Simulation summary

Calculations on Nb on Te's site in α-TeO2 in P41212 with r²SCAN yield a dNN(Nb–O) at q = +1 of 1.79 Å, a distance of the Nb atom from the lattice site, charge +1 of 0.23 Å, a dNN(Nb–O) at q = -1 of 1.81 Å and a distance of the Nb atom from the lattice site, charge -1 of 0.14 Å. Calculations on Nb on Bi's site in Aurivillius-phase SrBi2Ta2O9 in Cmc21 with r²SCAN yield a dNN(Nb–O) at q = +2 of 1.83 Å, a distance of the Nb atom from the lattice site, charge +2 of 0.38 Å, a dNN(Nb–O) at q = +1 of 1.95 Å and a distance of the Nb atom from the lattice site, charge +1 of 0.31 Å. With DD-RSH-CAM, we obtain for a niobium-on-titanium substitution (Nb_{Ti}) in anatase TiO2 in I4_1/amd a dNN(Nb–O) at q = +1 of 1.94 Å and a distance of the Nb atom from the lattice site, charge +1 of 0.00 Å. With DD-RSH-CAM, we obtain for Nb on Si's site in ZrSiO4 in I41/amd a dNN(Nb–O) at q = +1 of 1.79 Å, a distance of the Nb atom from the lattice site, charge +1 of 0.00 Å, a dNN(Nb–O) at q = 0 of 1.86 Å, a distance of the Nb atom from the lattice site, charge 0 of 0.00 Å, a dNN(Nb–O) at q = -1 of 1.93 Å and a distance of the Nb atom from the lattice site, charge -1 of 0.00 Å. With r²SCAN, we obtain for a niobium-on-gallium substitution (Nb_{Ga}) in beta-Ga2O3 in C2/m (Wyckoff position 4i, 6-fold coordinated by O, average bond length 2.00 Å) a dNN(Nb–O) at q = +2 of 1.91 Å, a distance of the Nb atom from the lattice site, charge +2 of 0.11 Å, a dNN(Nb–O) at q = +1 of 1.98 Å and a distance of the Nb atom from the lattice site, charge +1 of 0.05 Å. Calculations on a niobium-on-magnesium substitution (Nb_{Mg}) in rocksalt MgO with HSE06 yield a dNN(Nb–O) at q = +3 of 1.99 Å, a distance of the Nb atom from the lattice site, charge +3 of 0.00 Å, a dNN(Nb–O) at q = +2 of 2.00 Å, a distance of the Nb atom from the lattice site, charge +2 of 0.00 Å, a dNN(Nb–O) at q = +1 of 2.11 Å and a distance of the Nb atom from the lattice site, charge +1 of 0.01 Å.